First-principles data

Task: estimate the RPBE//rev-vdW-DF2 result for Mo(NH)Br4 adsorbed on Mo/N-terminated β-Mo2N(001) (remark: the same calculation in rev-vdW-DF2 missed its lab check).
Answer: ΔEf [Mo(s), HBr(g), NH3(g), H2(g) reference] -4.87 eV

Q: What does HISS give for Mg on Hf's site in HfZrO4 in Pc (net spin 1 μB at charge +1 and 0 μB at charge 0, in a metastable form at charge 0) (remark: the same atoms are lower as another defect; such barriers missed their lab check, and real ones can be far lower)?
A: The classical electron-capture energy barrier from the crossing of the configuration-coordinate curves, initial charge +1 is 2.08 eV and the Marcus electron-capture barrier, q = +1 is 1.94 eV.

Q: What does LAK on r2SCAN geometries give for an O atom (bonded to 1 In, 1 Ga and 2 Zn; 2.86 Å from the defect) at an O vacancy holding one H (charge +1; as H on metal; the missing O was bonded to 1 In, 1 Ga and 2 Zn; nearest metals Ga at 2.0 Å, Zn at 2.2 Å, Zn at 2.4 Å, In at 3.0 Å and Ga at 3.1 Å) in InGaZnO4 with an amorphous structure (remark: such values missed their lab check; a learned potential made the glass)?
A: The ¹⁷O quadrupolar coupling constant C_Q is 2.85 MHz.

Q: What does rev-vdW-DF2 give for the reaction Al(N(CH3)2)2(Cp)* → Al(N(CH3)2)(Cp)* + N(CH3)2* on Al-terminated RuAl(100) (remark: this method missed its lab check)?
A: The activation barrier relative to the adsorbed reactant is 0.85 eV and the Ea,app (from the gas-phase reactant) is -2.31 eV.

Q: What does ωB97M-V//ωB97X-D3(BJ) give for the gas-phase dissociative electron attachment e⁻ + NiOI → NiI⁻ + O (remark: not checked against measurements; a ground state's spin is unsure)?
A: The minimum energy thermochemically required for the reaction at 0 K is 1.60 eV.

Q: What does r2SCAN + a Boltzmann size-effect model give for LuRh3B2 in P6/mmm ((0001) top surface, current in that plane and perpendicular to [11-20], single crystal with fully diffuse surfaces) (remark: not checked against measurements; its bulk resistivity comes from a calculation that missed its lab check)?
A: The thin-film resistivity at 295 K and 5 nm thickness is 144 μΩ·cm, the thin-film resistivity at 295 K and 10 nm thickness is 116 μΩ·cm and the thin-film resistivity at 295 K and 20 nm thickness is 102 μΩ·cm.

Q: What does a mean-field microkinetic model on optB88-vdW//rev-vdW-DF2 (worse than guessing on published processes) give for thermal ALD of Ru on Ru(10-15) using sequential pulses of Ru(acac)3, O2 and H2 (doses: 10 Pa for 2 s then 100 Pa for 10 s then 100 Pa for 10 s, with 5 s purges, acac: acetylacetonate) (remark: this model missed its lab check; every site acts as a step edge in the model; the precursor already loosens a ligand as it lands; the model has no sink for the precursor's carbon, so any that stays limits growth; self-limited growth)?
A: The net GPC (Ru, 200 °C) is 1.7 atoms/nm², the net GPC (Ru, 300 °C) is 1.8 atoms/nm² and the net GPC (Ru, 400 °C) is 1.6 atoms/nm².

Task: estimate the B2GP-PLYP-D3(BJ)//ωB97X-D3(BJ) result for gaseous CuF(dmap) (name: (1-dimethylamino-2-propoxo)fluorocopper) (remark: not checked against measurements).
Answer: IE_v 9.03 eV and adiabatic electron affinity 2.39 eV

Task: estimate the RPBE//rev-vdW-DF2 result for SiHCl3_ads on tungsten (110) (remark: the same calculation in rev-vdW-DF2 missed its lab check; some starts fell apart, so it may be short-lived).
Answer: adsorption energy ΔE_ads (exothermic negative) 0.60 eV and formation energy w.r.t. HCl(g) + SiH4(g) + H2(g) -1.54 eV

Q: What does r2SCAN+rVV10 give for La-doped tetragonal (P42/nmc) HfO2 with La on 12.5% of cation sites and compensating vacancies on 3.12% of O sites (stress-free, one quasi-random Hf28La4O62 cell) (remark: not checked against measurements; the tetragonal cell is distorted, and is tetragonal only on average; nearer to cubic than to tetragonal)?
A: The Hill bulk modulus, BH is 178 GPa and the G_VRH is 61 GPa.

Q: What does HSE06-D3(BJ)//r2SCAN+rVV10 give for the reaction Sn* + 4 F* + 4 CH4(g) → Sn vacancy + Sn(CH3)4(g) + 4 HF(g) at a top Sn atom (originally bonded to 6 F) on SnF4 (001) surface (1.65 nm² cell) (remark: r2SCAN+rVV10 missed its lab check on which materials etch)?
A: The overall ΔE per removed atom is 6.75 eV.

Q: What does HSE06 on r2SCAN geometries give for an In atom (neighbours O at 2.05, 2.07, 2.11 and 2.12 Å; nearest metal Zn at 2.95 Å; 2.16 Å from the defect) at an O vacancy (charge +1; the missing O was bonded to 3 In; nearest metals In at 2.1 Å, In at 2.2 Å, In at 2.6 Å, In at 3.3 Å and Zn at 3.5 Å) in In-Ga-Zn oxide (amorphous, 2:1:2 metal atomic ratio) (remark: not checked against measurements; a learned potential made the glass; this method's Ga and In couplings were 30 to 70% too small in two measured radicals; the isotropic part lacks core polarization; this form is never the stable one in HSE06)?
A: The isotropic ¹¹⁵In HFCC is 435 MHz, the ¹¹⁵In hyperfine coupling tensor principal component (smallest in magnitude) is 417 MHz, the ¹¹⁵In HFCC (intermediate-magnitude principal component) is 418 MHz and the ¹¹⁵In hyperfine coupling tensor principal component (largest in magnitude) is 470 MHz.